Simulation summary

## Nb<sub>2</sub>Ti<sub>5</sub>HfN<sub>8</sub> (No. 139)
HSE06 results
C33: 684.2 GPa
C44: 166.3 GPa
Poisson's ratio (Hill): 0.234

## MoTa<sub>2</sub>HfC<sub>3</sub> (No. 160)
PBEsol results
C33: 534.2 GPa
C44: 137.1 GPa
Poisson's ratio (Hill): 0.270
speed of sound (longitudinal, polycrystalline): 6.125 km/s
v<sub>t</sub> (polycrystal): 3.437 km/s
elastic-constant Debye temperature T<sub>D</sub>: 495.4 K

## Cd<sub>2</sub>PtPd<sub>3</sub> (No. 123)
r2SCAN results
C33: 189.3 GPa
C44: 81.46 GPa
Poisson's ratio (Hill): 0.356
speed of sound (longitudinal, polycrystalline): 4.167 km/s
v<sub>t</sub> (polycrystal): 1.971 km/s
elastic-constant Debye temperature T<sub>D</sub>: 260.8 K

## V2MoGe2 (P4/mbm)
PBEsol results
C33: 247.6 GPa
C44: 120.7 GPa
Poisson's ratio (Hill): 0.297
speed of sound (longitudinal, polycrystalline): 6.270 km/s
v<sub>t</sub> (polycrystal): 3.369 km/s
elastic-constant Debye temperature T<sub>D</sub>: 463.5 K

## ZnRhIrTa (No. 119)
PBEsol results
C33: 359.3 GPa
C44: 128.8 GPa
Poisson's ratio (Hill): 0.331

## Al<sub>4</sub>AgCo<sub>2</sub>Ir (No. 166)
PBEsol results
C33: 292.4 GPa
C44: 35.83 GPa
Poisson's ratio (Hill): 0.414
speed of sound (longitudinal, polycrystalline): 5.123 km/s
v<sub>t</sub> (polycrystal): 1.967 km/s
elastic-constant Debye temperature T<sub>D</sub>: 282.7 K

## AlTlAgCuS<sub>4</sub> (No. 82)
r2SCAN results
C33: 80.85 GPa
C44: 30.75 GPa
mixing energy relative to Ag<sub>2</sub>TlAlS<sub>4</sub> and Cu<sub>2</sub>TlAlS<sub>4</sub> in the I-4 structure: -4.473 meV atom⁻¹
Poisson's ratio (Hill): 0.351
speed of sound (longitudinal, polycrystalline): 4.359 km/s
v<sub>t</sub> (polycrystal): 2.088 km/s

## Sc<sub>3</sub>SiN (No. 127)
PBEsol results
C33: 218.1 GPa
C44: 76.92 GPa
Poisson's ratio (Hill): 0.243
speed of sound (longitudinal, polycrystalline): 7.894 km/s
v<sub>t</sub> (polycrystal): 4.600 km/s
elastic-constant Debye temperature T<sub>D</sub>: 604.5 K